Simulation summary

| Crystal | System | Functional | Remark | Result |
|---|---|---|---|---|
| amorphous In-Ga-Zn oxide (In:Ga:Zn = 1:2:1) | Ga atom (bonded to 4 O; 3.91 Å from the defect) at an O vacancy holding one H (charge -1; as H on metal; the missing O was bonded to 1 In and 2 Ga; nearest metals In at 1.6 Å, Ga at 1.7 Å, Ga at 2.0 Å, Zn at 3.4 Å and In at 3.8 Å) | LAK on r²SCAN geometries | such values missed their lab check; a learned potential made the glass; metals trap two of the electrons, and in HSE06 such forms are almost never as stable as charge +1 | quadrupole coupling C_Q of ⁷¹Ga 16.5 MHz |
| amorphous InGaO_x (In/Ga = 1/5) | Ga atom (bonded to 4 O at 1.84 to 1.89 Å), non-defective cell, melt-quench realization 2 | r²SCAN | such values missed their lab check; a learned potential made the glass | quadrupole coupling C_Q of ⁷¹Ga -14.3 MHz; field-gradient asymmetry η 0.41 |
| amorphous GaZnO_x (Ga/Zn = 1/1) | Ga atom (bonded to 4 O; 3.68 Å from the defect) at an O vacancy (charge +2; the missing O was bonded to 1 Ga and 2 Zn; nearest metals Ga at 1.8 Å, Zn at 2.1 Å, Zn at 2.2 Å, Ga at 3.2 Å and Zn at 3.5 Å) | r²SCAN | such values missed their lab check; a learned potential made the glass | quadrupole coupling C_Q of ⁷¹Ga -20.9 MHz; field-gradient asymmetry η 0.71 |
| amorphous mixed oxide of indium, gallium and zinc in the atomic proportions 2:2:1 | Ga atom (bonded to 4 O; 2.49 Å from the defect) at interstitial H (charge -1; as H on metal; nearest metals In at 1.7 Å, Ga at 2.5 Å, Ga at 2.6 Å, Zn at 3.2 Å and Ga at 3.3 Å) | HSE06 on r²SCAN geometries | such values missed their lab check; a learned potential made the glass; usually not the lowest form at this charge; includes a lasting rearrangement of the glass | quadrupole coupling C_Q of ⁷¹Ga 16.9 MHz |
| InGaZnO4 in the amorphous phase | Ga atom (bonded to 4 O; 3.94 Å from the defect) at an O vacancy holding one H (charge +1; as H on metal; the missing O was bonded to 2 In and 1 Zn; nearest metals In at 2.1 Å, In at 2.1 Å, Zn at 2.3 Å, Ga at 2.9 Å and Zn at 3.1 Å) | HSE06 on r²SCAN geometries | such values missed their lab check; a learned potential made the glass; the structure isn't a minimum in HSE06 | quadrupole coupling C_Q of ⁷¹Ga 13.5 MHz |
| amorphous mixed oxide of indium, gallium and zinc in the atomic proportions 1:1:2 | Ga atom (bonded to 4 O at 1.81 to 1.89 Å) (the lower in coupling of 2 such), non-defective cell, melt-quench realization 2 | r²SCAN | such values missed their lab check; a learned potential made the glass | quadrupole coupling C_Q of ⁷¹Ga -12.6 MHz; field-gradient asymmetry η 0.84 |
| Ga2O3 in the amorphous phase | Ga atom (bonded to 4 O at 1.81 to 1.85 Å), non-defective cell, melt-quench realization 2 | r²SCAN with semicore states | such values missed their lab check; a learned potential made the glass | quadrupole coupling C_Q of ⁷¹Ga 19.8 MHz |
| amorphous mixed oxide of indium, gallium and zinc in the atomic proportions 1:3:2 | Ga atom (bonded to 4 O at 1.83 to 1.87 Å) (the higher in coupling of 2 such), non-defective cell, melt-quench realization 5 | r²SCAN with semicore states | such values missed their lab check; a learned potential made the glass | quadrupole coupling C_Q of ⁷¹Ga 17.4 MHz |
| amorphous mixed oxide of indium, gallium and zinc in the atomic proportions 1:4:1 | Ga atom (bonded to 4 O; 3.35 Å from the defect) at interstitial H (charge -1; as H on metal; nearest metals Ga at 1.6 Å, Ga at 2.2 Å, Ga at 3.2 Å, Ga at 3.3 Å and In at 3.4 Å) | r²SCAN | such values missed their lab check; a learned potential made the glass; usually not the lowest form at this charge; includes a lasting rearrangement of the glass; the sign means little, as η is near 1 | quadrupole coupling C_Q of ⁷¹Ga 7.7 MHz; field-gradient asymmetry η 0.94 |
| amorphous In-Ga-Zn oxide (In:Ga:Zn = 2:1:1) | Ga atom (bonded to 5 O at 1.86 to 2.09 Å), defect-free, quenched sample 7 | r²SCAN | such values missed their lab check; a learned potential made the glass | quadrupole coupling C_Q of ⁷¹Ga -17.1 MHz; field-gradient asymmetry η 0.61 |
| amorphous In-Ga-Zn oxide (In:Ga:Zn = 3:1:1) | Ga atom (with a share of the trapped electrons; neighbours O at 1.91, 1.93, 2.06 and 2.23 Å; nearest metal In at 2.68 Å; 1.56 Å from the defect) at an O vacancy (charge 0; the missing O was bonded to 1 In and 2 Ga; nearest metals Ga at 1.6 Å, In at 1.7 Å, Ga at 2.4 Å, Zn at 2.6 Å and In at 3.4 Å) | LAK on r²SCAN geometries | such values missed their lab check; a learned potential made the glass | quadrupole coupling C_Q of ⁷¹Ga 19.5 MHz; field-gradient asymmetry η 0.24 |
| amorphous InGaO_x (In/Ga = 1/1) | Ga atom (bonded to 4 O at 1.80 to 1.96 Å), non-defective cell, melt-quench realization 3 | LAK on r²SCAN geometries | such values missed their lab check; a learned potential made the glass | quadrupole coupling C_Q of ⁷¹Ga 23.5 MHz |
| amorphous In-Ga-Zn oxide (In:Ga:Zn = 4:2:3) | Ga atom (bonded to 4 O; to 5 O without the defect; 2.92 Å from the defect) at an O vacancy (charge +2; the missing O was bonded to 3 In and 1 Ga; nearest metals In at 2.0 Å, In at 2.4 Å, In at 2.7 Å, Ga at 2.9 Å and In at 3.2 Å) | r²SCAN | such values missed their lab check; a learned potential made the glass; the sign means little, as η is near 1 | quadrupole coupling C_Q of ⁷¹Ga -14.1 MHz; field-gradient asymmetry η 0.90 |
| amorphous In-Ga oxide (In:Ga = 3:1) | Ga atom (bonded to 5 O; 3.88 Å from the defect) at an O vacancy holding one H (charge +1; as H on metal; the missing O was bonded to 1 In and 2 Ga; nearest metals Ga at 1.8 Å, Ga at 2.2 Å, In at 2.3 Å, In at 3.2 Å and Ga at 3.2 Å) | HSE06 on r²SCAN geometries | such values missed their lab check; a learned potential made the glass | quadrupole coupling C_Q of ⁷¹Ga 6.0 MHz |
| amorphous GaZnO_x (Ga/Zn = 5/1) | Ga atom (bonded to 4 O and 1 H; to 4 O without the defect; 2.04 Å from the defect) at interstitial H (charge -1; as H on metal; nearest metals Ga at 1.5 Å, Ga at 2.0 Å, Ga at 3.2 Å, Zn at 3.3 Å and Ga at 3.6 Å) | r²SCAN | such values missed their lab check; a learned potential made the glass; usually not the lowest form at this charge; includes a lasting rearrangement of the glass | quadrupole coupling C_Q of ⁷¹Ga -19.5 MHz; field-gradient asymmetry η 0.68 |